BaPbSn2O6 (space group Amm2), -1.6% biaxial strain in the (001) plane / DFT-PBE / distance from lead to the furthest atom in its first coordination sphere: 2.455 angstrom / out-of-plane strain ε⊥ for the (001) orientation: 1.060 %
SrPbNd4O8 (space group Amm2) / DFT-PBE / distance from lead to the furthest atom in its first coordination sphere: 2.394 angstrom
Au4PbSnP4 (space group Amm2, #38) / DFT-PBE / distance from lead to the furthest atom in its first coordination sphere: 3.354 angstrom
SnPbGeSi (space group Pmm2, #25), -3% biaxial strain parallel to (001) / DFT-PBEsol / distance from lead to the furthest atom in its first coordination sphere: 2.688 angstrom / out-of-plane strain ε⊥ for the (001) orientation: 2.947 %
SrPbTi2O6 (space group Amm2), -2% biaxial strain in the (001) plane / DFT-PBEsol / distance from lead to the furthest atom in its first coordination sphere: 2.463 angstrom / out-of-plane strain ε⊥ for the (001) orientation: 6.325 %
MgPbGe2N4 (space group Cm), at 10 GPa / DFT-PBE / distance from lead to the furthest atom in its first coordination sphere: 2.362 angstrom / relative volume variation: -9.018 %
Pb2ZrTiO6 (space group Amm2, #38), -2% uniaxial strain parallel to [100] / DFT-PBEsol / distance from lead to the furthest atom in its first coordination sphere: 2.957 angstrom / mean strain normal to the load axis: 0.998 %
Pb3ZrTi2O9 (space group Pmm2, #25), -0.75% uniaxial strain parallel to [100] / DFT-PBEsol / distance from lead to the furthest atom in its first coordination sphere: 2.882 angstrom / mean strain normal to the load axis: 0.374 %
Pb2SnSe3 (space group Pmmm, #47), pressurized to 3 GPa / DFT-PBEsol / distance from lead to the furthest atom in its first coordination sphere: 3.174 angstrom / relative volume variation: -4.609 %
Pb2BiNbO6 (space group Pmm2), at 4 GPa / r2SCAN+rVV10 / distance from lead to the furthest atom in its first coordination sphere: 2.785 angstrom / relative volume variation: -5.873 %
cotunnite (PbCl2), +3.6% biaxial strain parallel to (010) / DFT-PBEsol / distance from lead to the furthest atom in its first coordination sphere: 3.185 angstrom / out-of-plane strain ε⊥ for the (010) orientation: -3.065 %
Mo6PbSe4S4 (space group P-1, #2), +1% biaxial strain parallel to (001) / DFT-PBE / distance from lead to the furthest atom in its first coordination sphere: 3.341 angstrom / out-of-plane strain ε⊥ for the (001) orientation: -0.699 %